First-principles data

CoSc4Sb(110) surface [C2/c], 12.8-Å-thick slab by r²SCAN+rVV10 => computed E_gap 0.00 eV
CrVTaC2(11-20) surface [R3m], 8.9-Å-thick slab by HSE => computed E_gap 0.00 eV
Pd8Cr(110) surface [I4/mmm], 11.6-Å-thick slab by HSE03 (remark: not the ground state) => computed E_gap 0.00 eV
SnVSe4 [P-1] by HISS => computed E_gap 0.00 eV
Al2BP3, thin (100)-oriented layer, thickness ≈ 7 Å, indices referred to the ordered cell by HSE => computed E_gap 1.60 eV
La2MgN2(100) surface [I4/mmm], 9.3-Å-thick slab by HISS+SOC => computed E_gap 0.00 eV
MoV3 [Immm] by SOGGA => computed E_gap 0.00 eV
beta-Mn-type Ag2Pd3S(001) surface, 7.2-Å-thick slab by GGA-PBEsol => computed E_gap 0.00 eV; vs measured: bulk Ag2Pd3S (phase not stated): band gap 0 eV (a metal, no gap)
AlAuHf(11-20) surface [P-6m2], 4.4-Å-thick slab by HSE => computed E_gap 0.00 eV
BaPdSi3 [I4mm] by AM05 => computed E_gap 0.00 eV
WTaS3Se [Pm], nanosheet, 3-layer by HSE12+SOC => computed E_gap 0.00 eV
TiHf2N3(100) surface [P2_1/m], 16.2-Å-thick slab by HSE => computed E_gap 0.00 eV
MnP-type WP(010) surface, 8.1-Å-thick slab by r²SCAN => computed E_gap 0.00 eV; vs measured: bulk WP (B31, Pnma): band gap 0 eV (a metal, no gap)
WU3N8 [Pm-3m] by HSE => computed E_gap 1.33 eV
NiAs-type BaO(11-20) surface [P6_3/mmc], 11.2-Å-thick slab by HSE => computed E_gap 2.02 eV; vs measured: bulk BaO (rocksalt, Fm-3m): band gap 4.0 eV
Ti2TeSe6 [C2/m], nanosheet, thickness 1 layer by HSE12 => computed E_gap 1.00 eV